At the SevenNet-l3i5 (machine-learned potential) level, MnCoB2 in Pmn21 shows a wavenumber of the lowest-lying optical phonon at the Brillouin zone centre (negative if imaginary) of 173.4 cm-1.
According to DFT-PBEsol, orthorhombic ordered Zr0.5Ti0.5Si in Pmc21 has a wavenumber of the lowest-lying optical phonon at the Brillouin zone centre (negative if imaginary) of 144.3 cm-1.
At the SevenNet-0 (machine-learned potential) level, trigonal ordered W0.5Mo0.5N in P3m1 shows a wavenumber of the lowest-lying optical phonon at the Brillouin zone centre (negative if imaginary) of 35.22 cm-1.
According to PET-OMat-S (machine-learned potential), ZrPtSi2 in Pmc21 (remark: doubtful: it relaxed to a cell whose proportions differ from the given one's by over 8%) has a wavenumber of the lowest-lying optical phonon at the Brillouin zone centre (negative if imaginary) of -85.93 cm-1.
At the PET-MAD-S 1.6 (machine-learned potential) level, HfMoN2 in P-6m2 shows a wavenumber of the lowest-lying optical phonon at the Brillouin zone centre (negative if imaginary) of 146.4 cm-1.
At the PET-OMat-S (machine-learned potential) level, hexagonal N3TaW2 in P-6m2 shows a wavenumber of the lowest-lying optical phonon at the Brillouin zone centre (negative if imaginary) of 76.96 cm-1.
At the PET-OMat-S+D3(BJ) (machine-learned potential) level, monoclinic PtS2Se2Sn in C2/m shows a wavenumber of the lowest-lying optical phonon at the Brillouin zone centre (negative if imaginary) of 79.23 cm-1.
According to EAM (force field), AgCu4Al5 in Cm (remark: doubtful: it relaxed to a cell whose proportions differ from the given one's by over 8%) has a wavenumber of the lowest-lying optical phonon at the Brillouin zone centre (negative if imaginary) of -38.37 cm-1.